Computed values

* aqueous cleavage of the Si-O bond of Si(OH)3-OAl(OH)3⁻ (a cluster model of a silicate of Al) by OH⁻, microsolvated by 3 extra waters, 1 mol/L etchant, associative route: r²SCAN-D4/SMD//B3LYP-D4 (remark: this method missed its lab check; continuum solvation is poor at so high a charge; the metal has fewer neighbors than in many solids, so may react far more easily than its film; the metal may hold too few waters; forms with a further bridge, which can be much lower, were left out) Gibbs energy barrier at 25 °C (largest rise from the reactants or any minimum reached first) 73.8 kJ/mol, log10 of the Eyring rate per bond in s⁻¹ (25 °C, 1 mol/L of etchant) -0.1
* Ge–O bond cleavage in GeCl2(OH)-OGeH3 (a cluster model of GeO2) by HF2⁻ in aqueous solution, microsolvated by 3 extra waters, 1 mol/L etchant, associative route: LC-ωPBE-D3(BJ)/SMD//B3LYP-D4 (remark: this method missed its lab check) Gibbs energy barrier at 25 °C (largest rise from the reactants or any minimum reached first) 41.2 kJ/mol, log10 of the Eyring rate per bond in s⁻¹ (25 °C, 1 mol/L of etchant) 5.6